First-principles data

TASK run on O vacancy near the a-Al2O3/SnO(001) interface, site in the amorphous Al2O3 film, 4.9 Å off interface 2, CN = 3 (Al) (remark: one site in one model; one charge is only metastable; the same calculation in HSE06 missed its lab check) finished: defect transition level (+1/0) above E_V of SnO = -0.44 eV